[GFN1-xTB (tight binding)] SnGeSi4 [C222_1, No. 20]: volume per atom = 23.7 Å^3/atom
[vdW-DF] PbGe5 [P21]: volume per atom = 26.7 Å^3/atom
[PET-MAD-S 1.6 (machine-learned potential)] Zr3Si3N8 [Pm, No. 6]: volume per atom = 13.4 Å^3/atom
[SevenNet-l3i5 (machine-learned potential)] PdAu [R-3m]: volume per atom = 16.8 Å^3/atom
[PET-MAD-S 1.6 (machine-learned potential)] Re3Ir [I4/mmm, No. 139]: volume per atom = 14.5 Å^3/atom
[PET-MAD-S 1.6 (machine-learned potential)] Li2PdGa [F-43m]: volume per atom = 13.8 Å^3/atom
[GGA-PBEsol] MoC [P6_3/mmc, No. 194]: volume per atom = 10.2 Å^3/atom
[PET-OMat-S+D3(BJ) (machine-learned potential)] Janus SnSSe: volume per atom = 24.2 Å^3/atom